DFT results

r2SCAN predicts that tetragonal PtZn3 [I4/mmm, no. 139] has a ρ of 11.62 g/cm3, a mean nearest-neighbor separation of 2.649 Å, a unit cell dimension a of 3.746 Å, a unit-cell edge length c of 7.963 Å and a mean Pt–neighbor distance (12 nearest neighbors) of 2.705 Å. HSE06 gives rhombohedral Pb2CdHgS3Se [R3m, no. 160] (2 + 2 superlattice) a ρ of 7.776 g/cm3, a mean nearest-neighbor separation of 2.835 Å, a unit cell dimension a of 4.095 Å, a unit-cell edge length c of 79.62 Å, a mean Cd–neighbor distance (6 nearest neighbors) of 2.796 Å and a mean Hg–neighbor distance (6 nearest neighbors) of 2.813 Å. HSE06 gives monoclinic Ba2SrMgSe2S2 [Pm, no. 6] (1 + 1 superlattice) a ρ of 4.344 g/cm3, a mean nearest-neighbor separation of 2.949 Å, a unit cell dimension a of 7.523 Å, a lattice parameter b of 4.353 Å, a unit-cell edge length c of 7.534 Å and a conventional unit-cell parameter β of 109.4 degrees. HSE06 predicts that monoclinic La2AgAuO4 [P2, no. 3] (2 + 2 superlattice) has a ρ of 7.344 g/cm3, a mean nearest-neighbor separation of 2.225 Å, a unit cell dimension a of 3.862 Å, a lattice parameter b of 8.514 Å, a unit-cell edge length c of 8.896 Å and a conventional unit-cell parameter β of 91.75 degrees. r2SCAN gives rhombohedral BaLa2Fe [R3m, no. 160] a ρ of 5.404 g/cm3, a mean nearest-neighbor separation of 3.098 Å, a unit cell dimension a of 4.157 Å, a unit-cell edge length c of 29.01 Å and a mean Fe–neighbor distance (6 nearest neighbors) of 2.768 Å. PBEsol predicts that MgZrNi4 [F-43m] has a ρ of 7.483 g/cm3, a mean nearest-neighbor separation of 2.524 Å, a unit cell dimension a of 6.775 Å and a mean Ni–neighbor distance (6 nearest neighbors) of 2.395 Å. r2SCAN gives monoclinic TaNbAsP [Pm, no. 6] (2 + 2 superlattice) a ρ of 9.466 g/cm3, a mean nearest-neighbor separation of 2.551 Å, a unit cell dimension a of 6.787 Å, a lattice parameter b of 3.387 Å, a unit-cell edge length c of 12.07 Å and a conventional unit-cell parameter β of 106.2 degrees. HSE06 predicts that wurtzite CdS [P63mc] has a ρ of 4.695 g/cm3, a mean nearest-neighbor separation of 2.549 Å, a unit cell dimension a of 4.172 Å, a unit-cell edge length c of 6.780 Å and a mean S–neighbor distance (4 nearest neighbors) of 2.551 Å. In experiments on it, the density is 4.82 g/cm³ (300 K) and a = 4.137, c = 6.716 Å (hexagonal).